Calculated properties

- α-quartz SiO2 [P3221], As on Si's site next to P on Si's site, charge -1, spin 1/2, about C1 symmetry, nucleus: O with 1 Si at 1.59 Å and 1 As at 1.82 Å, 1.82 Å from the atom with the most spin: PBEsol on HSE06 geometries (remark: this charge is never the stable one) isotropic ¹⁷O HFCC -3.59 MHz, ¹⁷O dipolar hyperfine coupling T (A∥ = a_iso + 2T) -7.14 MHz, nuclear quadrupole coupling constant of ¹⁷O -6.43 MHz, site spin magnetisation (Voronoi-cell integration) 0.050 electrons
- baddeleyite-type HfO2, W_Hf, charge 0, spin 1, about C1 symmetry, nucleus: O with 2 Hf at 2.04 to 2.11 Å and 1 W at 2.06 Å, 2.06 Å from the atom with the most spin: r2SCAN on HSE06 geometries (remark: in a test radical the isotropic part was over 25% off the all-electron value) isotropic ¹⁷O HFCC -2.56 MHz, ¹⁷O dipolar hyperfine coupling T (A∥ = a_iso + 2T) -3.00 MHz